r²SCAN run on CaRuRhSi2 in No. 119 finished: field gradient Vzz (Ca) = -2.85 ×10²¹ V/m², field gradient's asymmetry (Ca) = 0.00, quadrupole coupling size (Ca) = 2.81 MHz, highest NQR line (Ca) = 0.603 MHz, field gradient Vzz (Ru) = 3.71 ×10²¹ V/m², field gradient's asymmetry (Ru) = 0.00
r²SCAN run on Gd2Cu2Tl in No. 65 finished: colour CIELAB (L*) = 76, colour CIELAB (a*) = -1, colour CIELAB (b*) = 3, colour CIELAB (C*) = 4
r2SCAN+rVV10 shifted to the HSE06 gap run on LiCaBi in No. 62 finished: calculated onset above band gap = 0.64 eV, onset of direct absorption at 10 per μm = 2.16 eV, direct absorption at 589 nm = 8.6 per μm, efficiency of an ideal solar cell 0.5 μm thick by direct absorption = 17.4 %
r²SCAN run on Ni8Sn2Ge in Immm finished: energy of formation = -0.1 eV per atom
r²SCAN run on CoIrAl2 in No. 123 finished: permittivity at 633 nm (ε1) = 3.5, permittivity at 633 nm (ε2) = 19
r²SCAN run on TaMn2Ga5 in No. 139 finished: colour CIELAB (L*) = 78, colour CIELAB (a*) = 2, colour CIELAB (b*) = 2, colour CIELAB (C*) = 3
r²SCAN run on LaCeO2S in No. 156 finished: nearest neighbours (Ce–O) = 2.39 Å, nearest neighbours (La–O) = 2.41 Å, nearest neighbours (Ce–S) = 3.01 Å
r²SCAN run on Zr7O11N2 in No. 1 finished: elastic constant (C45) = -8.7 GPa, elastic constant (C46) = -2.3 GPa, elastic constant (C56) = -0.9 GPa